hexagonal tungsten mononitride (P6_3mc) | rev-vdW-DF2 | density of states within about 0.2 eV of the Fermi level 0.677 states/eV per atom | mean Fermi velocity 4.014 10⁵ m/s | shear modulus (Hill average) 74.92 GPa | Young's modulus (Hill average) 207.9 GPa | elastic constant C11 367.4 GPa | elastic constant C12 247.3 GPa [measured: WN (phase not stated): Young's modulus 390 GPa (single crystal)]
orthorhombic Zn2C (Pnnm) | DFT-PBEsol | density of states within about 0.2 eV of the Fermi level 0.102 states/eV per atom
orthorhombic tetratantalum hafnium pentacarbide (Immm), uniaxially strained by +1% along [001] | DFT-PBE | density of states within about 0.2 eV of the Fermi level 0.276 states/eV per atom | energy relative to the unstrained cell 1.543 meV/atom | uniaxial stress, positive in tension 4.717 GPa
orthorhombic Fe2MoB4 (Immm), uniaxially strained by -1% along [010] | DFT-PBEsol | density of states within about 0.2 eV of the Fermi level 0.551 states/eV per atom | spin polarisation near the Fermi level -64.90 % | largest spin moment on one atom 0.737 μB | energy relative to the unstrained cell 0.895 meV/atom | uniaxial stress, positive in tension -3.005 GPa
orthorhombic Ga3YN4 (Pmmm), using the YIn3N4 cell parameters | DFT-PBE (remark: doubtful) | density of states within about 0.2 eV of the Fermi level 0.140 states/eV per atom
hexagonal AgNaB2 (P-6m2), at 6 gigapascals | PBE+D3(BJ) | density of states within about 0.2 eV of the Fermi level 0.136 states/eV per atom
monoclinic VTiSiGe (Pm), +0.8% (010) biaxial strain | DFT-PBEsol | density of states within about 0.2 eV of the Fermi level 0.644 states/eV per atom | mean Fermi velocity 3.406 10⁵ m/s | energy relative to the unstrained cell 0.843 meV/atom | mean in-plane stress, positive in tension 1.227 GPa
hexagonal AlTi4C2As (P-6m2), uniaxially strained by +1% along [1-100] | DFT-PBEsol | density of states within about 0.2 eV of the Fermi level 0.527 states/eV per atom | energy relative to the unstrained cell 0.860 meV/atom | uniaxial stress, positive in tension 1.755 GPa